r2SCAN with HSE06 band edges gives a C-for-O substitution in MgO (magnesium oxide) in Fm-3m (remark: a charge may not be stable; an unsure finite-size correction; the carriers may be the host's own; the host's gap may be too narrow) a transition level above valence band (+6/+4) of 0.14 eV and a transition level below conduction band (+6/+4) of 6.40 eV. HISS gives a vacant O site adjacent to a Ga-for-Zn substitution in wurtzite zinc oxide in P63mc (net spin 0 μB at charge +3 and 1 μB at charge +2, in a metastable form at charge +3) (remark: one charge is never the lowest (negative U); the pair isn't bound at some charges; this method missed its lab check) a transition level above valence band (+3/+2) of 1.74 eV and a transition level below conduction band (+3/+2) of 1.72 eV. r2SCAN with HSE06 band edges gives Cr at an interstitial site in zinc-blende ZnS (remark: a lower state may be missing; less sure for a partly filled d or f shell; a charge may not be stable; an unsure finite-size correction; the host's gap may be too narrow) a transition level above valence band (+3/+2) of 0.15 eV and a transition level below conduction band (+3/+2) of 3.23 eV. hybrid DFT (HSE06) predicts that P on C's site next to interstitial H in 4H-SiC in P63mc (on the quasi-cubic site of C, net spin 1 μB at charge +1 and 0 μB at charge 0, in a metastable form at charge +1) (remark: one charge is never the lowest (negative U)) has a transition level above valence band (+1/0) of 0.43 eV and a transition level below conduction band (+1/0) of 2.71 eV.